Simulation summary

When trigonal BaSrMnSnO6 in P3m1 is calculated with HSE06, the calculated energy gap is 3.9 eV.
When orthorhombic Pb3SeO6 in Cmcm (under 3 GPa) is calculated with HSE06@PBE, the calculated energy gap is 2.9 eV.
When trigonal Pt3SSe5 in P3m1 (uniaxially strained by -1% along [11-20]) is calculated with rev-vdW-DF2, the calculated energy gap is 0.0 eV.
When tetragonal Li2CaSiO4 in I-42m is calculated with GW (G0W0 from PBE), the calculated energy gap is 7.9 eV.